Simulation summary

Pb2GeSiSe8 in C2/m
functional: r2SCAN
crystallographic density Dx: 6.130 g/cm3
mean nearest-neighbour distance: 2.493 Å
unit-cell parameter a: 13.26 Å
lattice constant b: 7.184 Å
unit-cell parameter c: 6.563 Å
cell angle beta (conventional cell): 96.18 °